Ge4SeS3 [P-1], (001) surface by r²SCAN+rVV10 → surface energy 0.25 J/m2
NbPt3 [Pmmn, orthorhombic], (102) surface by DFT-r2SCAN → surface energy 2.22 J/m2
Rh2InGa [P4/mmm, tetragonal], (110) surface by DFT-r2SCAN → surface energy 1.47 J/m2
Hf24PbSi15 [Imm2, orthorhombic], (010) surface by DFT-r2SCAN → surface energy 2.35 J/m2
Hf3GaN [Cmcm, orthorhombic], (001) surface by DFT-r2SCAN → surface energy 2.20 J/m2
LiBaAs [P-6m2, hexagonal], (0001) surface by r²SCAN+rVV10 → surface energy 0.78 J/m2
CsMgBr3 [P6_3/mmc, hexagonal], (30-31) surface by r²SCAN+rVV10 → surface energy 0.25 J/m2
Li2CuAl [F-43m, cubic], (110) surface by DFT-r2SCAN → surface energy 1.01 J/m2
Tm13In2 [P-1, triclinic], (-211) surface by DFT-r2SCAN → surface energy 1.08 J/m2
Y3Pd2Au3 [P4/mmm, tetragonal], (111) surface by DFT-r2SCAN → surface energy 1.10 J/m2
Cu8TlAl27As18Se18 [P-4m2, tetragonal], (001) surface by DFT-r2SCAN (remark: may be polar) → surface energy 0.50 J/m2
TiGeO4 [P-42_1m, tetragonal], (100) surface by DFT-r2SCAN → surface energy 0.97 J/m2